Computed values

When SiH$_{3}$Cl(ads) → SiH$_{2}$Cl(ads) + H(ads) on Mo$_{3}$Si(110) (Si termination, F precoverage 17.7 nm⁻²) (slab area 1.35 × 10⁻¹⁴ cm² per cell) is calculated with rev-vdW-DF2 (remark: the surface itself rearranges; the layer rearranges into a higher form than its reference, and a lower one may exist), the length of the breaking Si-H bond in the transition state is 2.51 Å, the absolute value of the transition-state imaginary frequency, frozen slab is 133 1/cm, the q$_{ads}$(TS), net Bader charge is -0.21 e and the ZPE(TS) − ZPE(reactant state) is -0.02 eV.